| formula | symmetry | theory | E_f [eV per atom] | measured |
|---|---|---|---|---|
| 1T-Ta2CS2 | P-3m1 | r2SCAN+rVV10 | -1.1 | - |
| LaRh6Si4 | P-6m2 | r2SCAN | -1.0 | - |
| BiCoO3 | P21/m | r2SCAN+U | -1.3 | - |
| KTlZn2F6 | Fm-3m | r2SCAN | -2.6 | - |
| Ba2P2O7 | Pnma | r2SCAN | -3.0 | - |
| Tl2CdSe2 | P-4m2 | r2SCAN+rVV10 | -0.5 | - |
| MgAl2Se2S2 | R-3m | r2SCAN+rVV10 | -1.2 | - |
| rhombohedral barium metatitanate | - | r2SCAN | -3.4 | BaTiO3 (P4mm): formation enthalpy = -1653 kJ/mol, or -3.4266 eV/atom (298 K) |